rhombohedral ordered KI0.5Br0.5 [R-3m, rhombohedral] was studied in r2SCAN shifted to the HSE06 gap + SOC, where its refractive index at long wavelengths equals 1.68, its electronic permittivity equals 2.81, its refractive index at 589 nm equals 1.71, its birefringence at long wavelengths equals 0.003, its birefringence at 589 nm equals 0.003 and its Abbe number equals 30.

Within r2SCAN+rVV10 shifted to the HSE06 gap, monoclinic CuSbF5 [C2/c, monoclinic] is found to have a refractive index at long wavelengths of 1.62, an electronic permittivity of 2.62, a refractive index at 589 nm of 1.64, a birefringence at long wavelengths of 0.135, a birefringence at 589 nm of 0.152 and a Abbe number of 41.